According to r2SCAN+rVV10, the band of the rock of CH3 bonded to Si (mixed with the antisymmetric Si-C stretch of CH3 bonded to Si; the 3rd highest in wavenumber of 3 such; one mode per cell) at the reacting site after the step O-H* + SiMe3(NEt2) → O-SiMe2(NEt2)* + CH4 on amorphous SiO2 with 4.1 OH per nm² (1.5 nm² cell) (remark: such values missed their lab check in r2SCAN+rVV10; one small patch, and a learned potential made the glass; the product may have lower forms) has a harmonic frequency ω of 684 cm-1 and a vibrational wavenumber in the harmonic approximation with hydrogen exchanged for deuterium of 548 cm-1.